Calculated properties

Q: What does DD-PBE0 on HSE06 geometries give for a N vacancy complexed with an Al-on-Si substitution in beta-Si3N4 (P63/m, hexagonal) (charge -1, spin 1/2, on the N site with 3 Si at a mean 1.73 Å, about Cs symmetry, nucleus: N with 3 Si at 1.72 to 1.75 Å, 4.55 Å from the atom with the most spin)?
A: The isotropic part of the nitrogen-14 hyperfine tensor is 30.2 MHz, the ¹⁴N dipolar HFCC A_dip (A∥ = A_iso + 2A_dip) is 4.22 MHz, the quadrupolar coupling constant CQ for nitrogen-14 is -2.16 MHz and the atomic spin population (Voronoi partitioning) is 0.085 electrons.

Task: estimate the HSE06 result for Ti at an interstitial site in wurtzite GaN (charge +3, spin 1/2, about Cs symmetry, nucleus: N with 1 Ti at 1.83 Å and 3 Ga at 1.98 to 2.05 Å, 1.83 Å from the atom with the most spin).
Answer: isotropic part of the nitrogen-14 hyperfine tensor -4.45 MHz, ¹⁴N dipolar HFCC A_dip (A∥ = A_iso + 2A_dip) 0.80 MHz, quadrupolar coupling constant CQ for nitrogen-14 -1.89 MHz, quadrupolar asymmetry parameter ηQ 0.56, atomic spin population (Voronoi partitioning) -0.029 electrons and integrated s spin density inside the atomic PAW sphere -0.002 electrons

Task: estimate the PBEsol on HSE06 geometries result for an As-on-N substitution in wurtzite AlN (P63mc, hexagonal) (charge +2, spin 1, about Cs symmetry, nucleus: N with 4 Al at 1.85 to 1.90 Å, 3.02 Å from the atom with the most spin).
Answer: isotropic part of the nitrogen-14 hyperfine tensor 2.71 MHz, ¹⁴N dipolar HFCC A_dip (A∥ = A_iso + 2A_dip) 2.00 MHz, quadrupolar coupling constant CQ for nitrogen-14 0.26 MHz and atomic spin population (Voronoi partitioning) 0.077 electrons

Q: What does r2SCAN on HSE06 geometries give for H at an interstitial site complexed with a B vacancy in h-BN (P63/mmc, hexagonal) (at the measured lattice, charge -1, spin 1/2, about C2v symmetry, nucleus: N with 3 B at 1.44 to 1.48 Å, 2.46 Å from the atom with the most spin, mean of 2 alike) (remark: in a test radical the isotropic part was over 25% off the all-electron value)?
A: The isotropic part of the nitrogen-14 hyperfine tensor is 8.95 MHz and the ¹⁴N dipolar HFCC A_dip (A∥ = A_iso + 2A_dip) is 1.59 MHz.

Q: What does PBEsol on HSE06 geometries give for a Si vacancy complexed with a N vacancy in sinoite (Si2N2O) (charge +1, spin 1, about C1 symmetry, nucleus: N with 2 Si at 1.72 Å, with the most spin)?
A: The isotropic part of the nitrogen-14 hyperfine tensor is 9.31 MHz, the ¹⁴N dipolar HFCC A_dip (A∥ = A_iso + 2A_dip) is 17.2 MHz, the quadrupolar coupling constant CQ for nitrogen-14 is 4.64 MHz and the atomic spin population (Voronoi partitioning) is 0.758 electrons.